With r2SCAN, we obtain for AlO (Immm) an average volume per atom of 12.5 Å^3/atom. Calculations on SbSeO (I4/mmm) with PBEsol yield an average volume per atom of 18.8 Å^3/atom.